r²SCAN predicts that a Zn atom (bonded to 4 O; 3.42 Å from the defect) at interstitial H (charge -1; as a hydroxyl; nearest metals Ga at 2.5 Å, Ga at 2.6 Å, Zn at 2.6 Å, Ga at 2.8 Å and Zn at 2.9 Å) in melt-quenched amorphous InGaZnO₄ (quench rate 270 K/ps) (remark: such values missed their lab check; a learned potential made the glass; it may ionize in a larger cell; metals trap two of the electrons, and in HSE06 such forms are almost never as stable as charge +1; the sign means little, as η is near 1) has a C_Q(⁶⁷Zn) of 20.2 MHz and a quadrupolar asymmetry parameter ηQ of 0.94.